Simulation summary

With r²SCAN+rVV10, we obtain for initially unpassivated, dimerized silicon (100) in the buckled p(2×2) structure, after adsorbing 3.4 bromine atoms per nm² (1.18 nm² surface cell) (remark: this method missed its lab check on level shifts) a shift of the vacuum level from the unmodified surface (against the potential deep in the slab) of 0.31 eV. With r²SCAN+rVV10, we obtain for the pristine monoclinic HfO2(-111) slab after adding 6.9 HBr per nm² as adsorbate (1.31 nm² surface cell) (remark: a rebuilt layer, which a real surface needn't reach) a shift of the vacuum level from the unmodified surface (against the potential deep in the slab) of 1.22 eV.